Calculated properties

We ran DFT-PBEsol on a (11-20)-oriented surface of ordered PbS0.6Se0.4 in #166 (4.2 Å thick film) and found that its ionization potential is 4.82 eV.
When a (11-20)-oriented surface of ordered Ga0.5Al0.5As0.5Sb0.5 in #156 (8.5 Å thick film) is calculated with DFT-PBE, the ionization potential is 5.06 eV.
We ran DFT-PBEsol on a nanosheet of ordered W0.5Mo0.5Te2 and found that its ionization potential is 4.84 eV.
We ran MS2 on a nanosheet of ordered AlSe0.5S0.5 in #160 (layer count 3) and found that its ionization potential is 5.96 eV.
We ran PBE+D3(BJ) on a nanosheet of BiSbSeTe2 in #160 (layer count 3) (remark: doubtful) and found that its ionization potential is 5.45 eV.
We ran PBE+U on a (010)-oriented surface of TiO2 in #62 (3.8 Å thick film) and found that its ionization potential is 7.58 eV. In experiments on TiO2 (phase not stated), the ionisation energy is 7.3 eV.
When a nanosheet of MoSeTe in #12 (1 ML) is calculated with rev-vdW-DF2, the ionization potential is 5.21 eV.
When a (101)-oriented surface of Bi2O2Se in #139 (11.1 Å thick film) is calculated with revPBE, the ionization potential is 4.42 eV. As measured, Bi2O2Se (I4/mmm) has an ionisation energy of 5.1 eV (n-type, valence band level).
We ran r2SCAN+D3(BJ) on a nanosheet of ordered In0.5Ga0.5Se in #164 (layer count 4) and found that its ionization potential is 5.33 eV.
We ran DFT (LDA) on a nanosheet of PtS2 in #164 (layer count 2) and found that its ionization potential is 5.71 eV.
When a (010)-oriented surface of beta-NaFeO2-type ZnGeN2 (16.2 Å thick film) is calculated with HSE06@PBE, the ionization potential is 6.96 eV.
When a nanosheet of ordered GaTe0.5Se0.5 in #164 (layer count 3) is calculated with MS2 (remark: doubtful), the ionization potential is 5.38 eV.
We ran PBEsol+D3(BJ) on a (110) slab of BaCl2 (ca. 10 Å thick, outermost barium exchanged for calcium) and found that its ionization potential is 6.56 eV.
When a (0001)-oriented surface of β-Ge3N4 in #176 (7.7 Å thick film) is calculated with HSE06@PBE, the ionization potential is 6.82 eV.
We ran PBE+D3(BJ) on a sheet of BiSbSe3 in R3m (1 layer) (remark: doubtful) and found that its ionization potential is 5.61 eV.
When a (11-20)-oriented surface of ordered GeTe0.5Se0.5 in #160 (6.1 Å thick film) is calculated with DFT-PBE, the ionization potential is 4.89 eV.
We ran r2SCAN0 on a nanosheet of CdCl2-type NiCl2 (layer count 3) and found that its ionization potential is 8.96 eV.
When the (11-20) surface of Mg2CdZnO4 in P3m1 (4.9 Å film) is calculated with DFT-PBE, the ionization potential is 5.58 eV.
When the (001) surface of rock-salt RbBr in Fm-3m (10.2 Å film) is calculated with DFT-PBE, the ionization potential is 5.80 eV.
When the (100) surface of Zn3STe2 in I-4m2 (4.2 Å film) is calculated with DFT-HSE06, the ionization potential is 5.78 eV.
We ran SCAN on a (100)-oriented surface of ordered Rb0.5Na0.5LiO in #31 (3.4 Å thick film) and found that its ionization potential is 2.95 eV.
We ran PBE0@PBE on a (100)-oriented surface of Y2Si3N4O3 in #113 (11.4 Å thick film) and found that its ionization potential is 5.77 eV.
We ran DFT (LDA) on a (100)-oriented surface of ordered Sn0.5Ge0.5 in #53 (6.4-Å-thick slab passivated with hydrogen) and found that its ionization potential is 4.73 eV.
We ran DFT-PBE on a (10-10)-oriented surface of wurtzite AlSb (11.4 Å thick film) and found that its ionization potential is 4.84 eV. Experimentally, AlSb (phase not stated) has an ionisation energy of 5.22 eV (photothreshold).
When a (11-20)-oriented surface of MgCdZnO3 in #156 (5.0 Å thick film) is calculated with HSE06@PBE, the ionization potential is 6.86 eV.
When a (110)-oriented surface of B1 NaI (6.8 Å thick film) is calculated with DFT-PBEsol, the ionization potential is 5.43 eV. In the lab, NaI (Fm-3m) shows an ionisation energy of 7.3 eV (photoemission threshold).
When a (11-20)-oriented surface of ordered Ga0.8Al0.2Sb in #160 (8.8 Å thick film) is calculated with DFT-PBE, the ionization potential is 4.59 eV.
When the (10-10) surface of wurtzite MgTe in P63mc (12.0 Å film) is calculated with DFT-PBEsol, the ionization potential is 5.95 eV.
When a (110)-oriented surface of CsCl-type RbI (9.2 Å thick film) is calculated with PBE+D4, the ionization potential is 4.89 eV. As measured, RbI (Fm-3m) has an ionisation energy of 7.3 eV (photoemission threshold).
When a sheet of Bi2SbAsS3Te3 is calculated with DFT (LDA) (remark: doubtful), the ionization potential is 6.03 eV.
We ran r2SCAN+D3(BJ) on a (11-20) slab of ordered Ga0.5Al0.5As (approximately 10 Å thick, {110} in cubic notation, with phosphorus replacing the outermost arsenic) and found that its ionization potential is 5.55 eV.
When a (0001)-oriented surface of quartz-type GeO2 (5.7 Å thick film) is calculated with HSEsol, the ionization potential is 9.36 eV.